GaBBi2 (P3m1) | PET-MAD-S 1.6 (machine-learned potential) | minimum optical phonon frequency ω_min at the Γ point (imaginary modes negative) 43.57 cm^-1
ordered Ta0.4Nb0.6P (R-3m, #166) | r2SCAN | mean density of states in a window of roughly ±0.2 eV centred on E_F 0.629 states/eV per atom
WMoSe2Te2 (P-6m2), +1.5% uniaxial strain along [1-100] | rVV10 | mean transverse strain ε_trans -0.314 %
ordered Mg0.5Zn0.5O (R-3m, #166), uniaxial strain ∥ [1-100]: -2% | PBEsol | minimum optical phonon frequency ω_min at the Γ point (imaginary modes negative) 154.5 cm^-1
HfPtS4, atomically thin sheet, isotropic in-plane strain of +0.5% | WC | calculated energy gap 0.9 eV
Sn2SiGeO8 (P1), -1.6% biaxial strain in the (010) plane | r2SCAN | volume per atom 18 Å3/atom
CsSn4As3 (P4/mmm) | PBE (remark: doubtful) | mean density of states in a window of roughly ±0.2 eV centred on E_F 0.240 states/eV per atom
CuAl3 (I4/mmm, #139) | MACE-MPA-0 (machine-learned potential) | volume per atom 15 Å3/atom